* NbNi3 on AlGaAs2(110): r2SCAN with HSE06 band edges (remark: this method failed its lab check) electron barrier 0.90 eV, hole barrier 0.84 eV
* Ce (001) bonded to YF₃ (010) (β-YF3 structure): r2SCAN+rVV10 with HSE06 band edges electron barrier 2.51 eV
* YB₂–3C-SiC (001) interface: r2SCAN with HSE06 band edges (remark: this method failed its lab check) electron barrier 0.56 eV, hole barrier 1.66 eV
* Ni₃P (100) deposited on ScN (100): r2SCAN+rVV10 with HSE06 band edges (remark: this method failed a lab check: a barrier's change between two metals on one substrate) electron barrier 0.16 eV, hole barrier 0.76 eV
* HfPt₃–Si (111) interface: r2SCAN with HSE06 band edges (remark: this method failed its lab check) electron barrier 0.42 eV, hole barrier 0.70 eV
* P6/mmm YB2(10-10) on Pnma Sr2Sn(001): r2SCAN+rVV10 with HSE06 band edges (remark: this method failed a lab check: a barrier's change between two metals on one substrate) electron barrier 0.59 eV, hole barrier -0.07 eV
* PdSn₃–ZnS (110) interface: r2SCAN with HSE06 band edges (remark: this method failed its lab check) electron barrier 1.51 eV, hole barrier 1.84 eV
* MoP (101̄1) deposited on ZnGeP₂ (110): r2SCAN+rVV10 with HSE06 band edges (remark: this method failed a lab check: a barrier's change between two metals on one substrate) electron barrier 0.89 eV, hole barrier 0.98 eV
* MgEr on GaN(10-10): r2SCAN with HSE06 band edges (remark: this method failed its lab check; 4f levels left out) electron barrier 1.12 eV, hole barrier 2.03 eV
* LaSi–Si (001) interface, with Bi segregation: r2SCAN with HSE06 band edges (remark: this method failed its lab check) electron barrier 0.24 eV, hole barrier 0.88 eV
* HfSi–Si (001) interface, with Sn segregation: r2SCAN with HSE06 band edges (remark: this method failed its lab check) electron barrier 0.33 eV, hole barrier 0.79 eV
* P63/mmc Ru(0001) on I-42d CdSnP2(110): r2SCAN+rVV10 with HSE06 band edges (remark: this method failed a lab check: a barrier's change between two metals on one substrate) electron barrier 0.19 eV, hole barrier 1.01 eV
* a-CaO/GaN stack: r2SCAN with hybrid band edges (remark: a learned potential made the glass; this method failed a lab check: barrier for electrons) electron barrier 1.031 eV; vs expt.: the interface of GaN with CaO: conduction band offset = 2.5 eV (CaO's edge is the higher, film, XPS)
* Ti₃Al (0001) deposited on Mg₃NF₃ (100): r2SCAN+rVV10 with HSE06 band edges (remark: this method failed a lab check: a barrier's change between two metals on one substrate) electron barrier 1.86 eV, hole barrier 3.62 eV
* Ag (001) bonded to La₂SiO₅ (1̄01) (X1 oxyorthosilicate structure): r2SCAN+rVV10 with HSE06 band edges electron barrier 2.61 eV
* PdTe₂–ML α-In₂Se₃ (octahedral In down) interface: r2SCAN+rVV10 with HSE06 band edges (remark: this method failed a lab check: a barrier's change between two contacts, against spectra) electron barrier -0.318 eV, hole barrier 1.856 eV